Simulation summary

MoRuNi₂ (I4̄m2, #119) / DFT (PBEsol) / V/N: 12.3 A^3/atom
YBiV₂O₈ (I4̄m2, #119) / DFT (r2SCAN) / V/N: 13.9 A^3/atom
Mo₁₀AlSn (C2/m, #12) / DFT (LDA) / V/N: 15.4 A^3/atom
Ta₄Pt (Fmmm, #69) / r2SCAN+D3(BJ)+SOC / V/N: 17.2 A^3/atom
Cu₃TaS₃Te (R3m, #160) / PET-MAD-S 1.6 (machine-learned potential) / V/N: 22.1 A^3/atom
Ni₅Au (P4/mmm, #123) / EAM (force field) / V/N: 12.0 A^3/atom
KLiSn₂Br₆ (R3, #146) / r2SCAN+D3(BJ)-ATM / V/N: 33.4 A^3/atom
CsPdO6Br (P312) / DFT (LDA) / V/N: 15.5 A^3/atom
NaCl-type baria, (110) biaxial strain, ε = -0.5% / DFT (PBEsol) / V/N: 20.9 A^3/atom
ZrCuGe (P6̄2m, #189) / DFT (r2SCAN) / V/N: 16.2 A^3/atom
Na₆AsPS₈ (Pm, #6) / AM05 / V/N: 27.2 A^3/atom
Ga₂AlPAs₂ (P3m1, #156), (0001) biaxial strain, ε = -0.75% / DFT (PBEsol) / V/N: 21.6 A^3/atom
CaCd2ZnSe4 (R3m) / hybrid DFT (HSE06) / V/N: 29.0 A^3/atom
Mg₂ZrTi₃O₁₀ (Cm, #8) / SevenNet-0+D3(BJ) (machine-learned potential) / V/N: 12.0 A^3/atom
MoNb₂S₆ (R3̄, #148) / rVV10 / V/N: 19.3 A^3/atom
W₂TiMoSe₈ (Pmm2, #25) / r2SCAN+rVV10 / V/N: 21.0 A^3/atom